Q: What does GGA-PBE give for I substituting for S (site 3 of 6) in ZrMoS3Te [P3m1] (16.7% I) (remark: doubtful)?
A: The density of states within about 0.4 eV of the Fermi level is 0.398 states/eV per atom.

Q: What does PBE+D3(BJ) give for a neutral titanium vacancy in TiSn2S4Se2 [P-3m1] (periodic cell with 36 atoms)?
A: The mean outward shift of the defect site's first shell of neighbours is 0.041 Å and the largest shift of a host atom is 0.122 Å.

Task: estimate the GGA-PBEsol result for a 2D form of VSnS4.
Answer: density of states within about 0.4 eV of the Fermi level 0.509 states/eV per atom, spin polarisation near the Fermi level 48.15 % and largest spin moment on one atom 0.719 μB

Task: estimate the LDA result for a carbon-on-nitrogen substitution in hexagonal tungsten mononitride [P-6m2] (1-in-18 replacement).
Answer: density of states within about 0.4 eV of the Fermi level 0.477 states/eV per atom

Q: What does GGA-PBE give for the (001) surface of bcc iron (thickness t = 15.6 Å)?
A: The density of states within about 0.2 eV of the Fermi level is 1.085 states/eV per atom, the spin polarisation near the Fermi level is -1.93 % and the largest spin moment on one atom is 2.922 μB.

Q: What does GGA-PBE give for the (010) surface of YScIn2N4 [C2/m] (8.4 Å film)?
A: The mean distance to the nearest neighbour is 2.233 Å, the distance between the film's outermost nuclei is 6.741 Å and the shortest distance between two atoms is 2.109 Å.

Q: What does GGA-PBE give for zinc-blende AlAs [F-43m]?
A: The longitudinal speed of sound in a polycrystal is 5.789 km/s, the transverse speed of sound in a polycrystal is 3.328 km/s and the elastic Debye temperature is 383.9 K.
Experimentally, it has a longitudinal speed of sound of 5.7 km/s (approximate, derived from GaAs/AlAs superlattice line frequencies with elastic model, along growth axis, Raman folded acoustic phonons) and a Debye temperature of 417 K (cubic, 300 K).

Task: estimate the GGA-PBE result for a 2D form of SnPbGe6S3Se5.
Answer: mean distance to the nearest neighbour 2.537 Å, height between the outermost atoms 8.634 Å, lattice constant a 3.966 Å, lattice constant b 8.706 Å, mean distance from Sn to its 3 nearest neighbours 2.776 Å and mean distance from Pb to its 3 nearest neighbours 2.807 Å